DFT results

According to DFT (r2SCAN), the (112) GaMn3 surface (I4/mmm, tetragonal) has a surface energy of 1.39 J/m2. At the hybrid DFT (HSE06) level, ThZr2N4 (Cmcm) shows a calculated least direct gap of 0.87 eV and a calculated band gap with spin-orbit coupling of 0.43 eV. According to r²SCAN+rVV10, Be17Zr2 (R-3m, rhombohedral) has a volume of 9.4 Å³/atom. At the DFT (r2SCAN) level, HfTiN (Cmmm) shows a surface energy of the lowest termination of the easiest face of 2.22 J/m² and a work function of the lowest termination of the easiest face of 3.62 eV.